According to rVV10, TiHf₂S₂Se₄ in No. 164 has an elastic constant C33 of 44.29 GPa, an elastic constant C44 of 11.35 GPa and a Poisson's ratio (Hill average) of 0.242.
According to r²SCAN, AlInAsSb in No. 25 (+1.2% axial strain in the [010] direction) has a lattice constant a of 4.317 Å, a lattice constant b of 4.391 Å, a lattice constant c of 12.14 Å, a density of 4.883 g/cm³, a mean distance to the nearest neighbour of 2.623 Å and a shortest distance from As to its first shell of neighbours of 2.511 Å.
At the PBEsol level, AuYOSe in No. 67 shows an energy of formation of -1.94 eV per atom.
According to PBEsol, AuCuIn2Se4 in I-4 has an energy of formation of -0.33 eV per atom.
At the r²SCAN+rVV10 level, ZrGaCN in No. 160 shows an energy of formation of -0.53 eV per atom.
According to r²SCAN+D3(BJ), LaHF₂ in No. 160 (remark: without LO-TO splitting) has a top optical phonon of 1278 cm⁻¹.
According to PET-MAD-S 1.6 (machine-learned potential), PbThLi₂Se₄ in No. 10 has a bulk modulus of 39 GPa.
At the PBEsol level, SnFeRuZr in No. 216 (+2.4% axial strain in the [110] direction) shows a volume of 15.7 Å³ per atom.
At the PBEsol level, InZr₂N in No. 166 shows a bulk modulus of 142 GPa.
According to HSE12, InNi₃ in No. 221 has a lowest optical phonon at the zone centre (negative if imaginary) of 143.8 cm⁻¹.
According to PBEsol, HfSc₂PbO₆ in No. 146 has a volume of 12.8 Å³ per atom.
According to PBEsol+SOC, V₂YDyO₈ in No. 119 has a theoretical band gap of 0.00 eV.
At the LDA level, PbSrCl₄ in No. 123 shows a theoretical band gap of 2.93 eV.
According to rVV10, ZrHfSe₁₀ in No. 38 has a volume of 27.0 Å³ per atom.
According to PBEsol, ScYLa₂O₆ in No. 187 has a transverse speed of sound in a polycrystal of 2.898 km/s and an elastic Debye temperature of 361.8 K.
At the Stillinger-Weber (force field) level, ZnCd₃S₃Te in No. 6 ((010) biaxial strain, ε∥ = +1%, ε⊥ = 0) (remark: without LO-TO splitting) shows a top optical phonon of 419 cm⁻¹.